Computed values

[r2SCAN with HSE06 band edges] Ta2Si on Si(001), with segregated Au (remark: this method failed its lab check): Schottky barrier Φ_n = 0.52 eV, Schottky barrier Φ_p = 0.60 eV
[r2SCAN+rVV10] cubic AlP(110) deposited on tetragonal Si3Ge(112) [diamond structure (110)], coincidence cell 2: ideal work of separation = 1.91 J m⁻², d_min across the interface = 2.30 Å, interface dipole energy = -0.28 eV
[r2SCAN+rVV10 with HSE06 band edges] Pm-3m ScAl3(100) on Pnma Sb2S3(100) (remark: this method failed a lab check: a barrier's change between two metals on one substrate): Schottky barrier Φ_n = 0.74 eV, Schottky barrier Φ_p = 1.04 eV
[r2SCAN+rVV10] tetragonal InGaSb2(100) [zincblende (110)] deposited on cubic SnTe(110): work of separation W_sep = 0.77 J m⁻², minimum atom–atom distance between film and substrate = 2.91 Å, interface dipole potential = -0.04 eV